First-principles data

WC predicts that the (111) face of RhAl₃ (Pm3̄m, No. 221) (6.7 Å film) (remark: doubtful: it includes the strain energy of another functional's geometry) has a γ_surf of 0.89 J m⁻².
DFT (LDA) predicts that the (112̄0) face of chromium monophosphide (P6₃/mmc, No. 194) (9.1 Å film) (remark: doubtful) has a γ_surf of 2.29 J m⁻².